{"formula": "InAlN2", "sg": "Pmc21", "case": "(010) surface, 5.8 Å film", "xc": "PBE0@PBE", "E_vac − E_VBM [eV]": 6.34}
{"formula": "(11-20) CdPb3Te4 surface", "sg": "#166", "case": "film thickness 9.0 Å", "xc": "PBE", "remark": "doubtful: it includes the strain energy of another functional's geometry", "γ_surf [J m-2]": 0.14}